Formula & Symmetry & System & Theory & Remark & Electron effective mass [m₀] & measured \\
\hline
ordered Ge₁.₅Sn₁.₅N₄ & Pm, No. 6 & - & optB88-vdW & doubtful: the gap is so narrow that the bands may be inverted & 0.14 & - \\
LuBiGa₂O₆ & P-3m1, No. 164 & - & PBE & - & 0.38 & - \\
SnGeSi2O8 & Cmmm & +0.8% biaxial strain in the (001) plane & optB88-vdW & - & 0.28 & - \\
ordered Hf₀.₅Zr₀.₅O₂ & P-4m2, No. 115 & - & PBE & - & 0.86 & - \\
GeBi₂Te₄ & - & two-dimensional (2D) nanosheet, +1% uniaxial strain along a shortest lattice vector & PBE & doubtful: the gap is so narrow that the bands may be inverted & 0.09 & - \\
InGaAl₄N₆ & Cm, No. 8 & - & LDA & - & 0.27 & - \\
NaCrO₂ (sodium chromite) & C2/m, No. 12 & - & mBJ & doubtful & 1.95 & - \\
ordered Ge₀.₂₅Si₀.₇₅ & Cm, No. 8 & +2% uniaxial strain along [001] & SCAN & - & 0.24 & - \\
Pb₂ScNbO₆ (lead scandium niobate) & Amm2, No. 38 & +1.5% uniaxial strain along [100], other dimensions held & PBEsol & doubtful & 0.98 & - \\
ordered Ga₀.₂Al₀.₈Sb & R3m, No. 160 & +1.5% biaxial strain in the (0001) plane, other dimensions held & LDA & - & 0.06 & - \\
ZnTe & F-43m & - & r2SCAN & - & 0.11 & electron mass = 0.122 m_e (cubic) \\
ordered Hf₀.₅Zr₀.₅Ge₀.₅Sn₀.₅O₄ & I-4, No. 82 & - & PBEsol & - & 0.49 & - \\